[SevenNet-0 (machine-learned potential)] ordered In0.75Ga0.25N (Cm, #8), ordered, space group Cm, 46% unlike pairs: total energy with respect to the Cm configuration with 42% unlike-atom pairs = -10.75 meV atom⁻¹